When trigonal O6 Os2 Sr1(11-20) surface (space group P-31m) (10.6 Å slab) is calculated with HISS+SOC (remark: doubtful: it includes the strain energy of another functional's geometry), the surface formation energy is 0.41 J m-2.
When monoclinic Rh1 Sn1 Y2(010) surface (space group P21/m) (3.9 Å slab) is calculated with optB88-vdW, the theoretical bandgap is 0.00 eV.
We ran HSEsol on a neutral Co-on-Ru antisite defect in cubic Co1 Mg1 Ru1 Si1 (space group F-43m) (32 atoms/cell) and found that its density of states N(E) averaged over approximately EF ± 0.4 eV is 0.225 states/eV per atom.
We ran MACE-MPA-0 (machine-learned potential) on orthorhombic Co2 Ir1 Ru1 Zn12 (space group Fmm2) and found that its enthalpy of formation is -0.09 eV atom⁻¹.
We ran GGA-PBEsol on monoclinic Bi1 Mg4 Pd1(001) surface (space group C2/c) (10.5 Å slab) and found that its work function is 3.73 eV.
We ran BEEF-vdW on hexagonal Ge2 La3 Pd1 Sn3(10-10) surface (space group P-62m) (13.2 Å slab) (remark: doubtful: the cells may differ in a second way, such as a distortion that only some of them made, so their differences needn't come from the stated change) and found that its density of states N(E) averaged over approximately EF ± 0.2 eV is 0.500 states/eV per atom.
We ran rMS-RPBEl on tetragonal Pd1 Pt1 Sc1 Zn1 (space group I-4m2) and found that its theoretical bandgap is 0.00 eV.
We ran r2SCAN+SOC on P substituting for Si in La4SiAs2Se (space group P2/m) (1 in 4) (remark: doubtful: it includes the strain energy of another functional's geometry) and found that its substitution energy is -2.46 eV.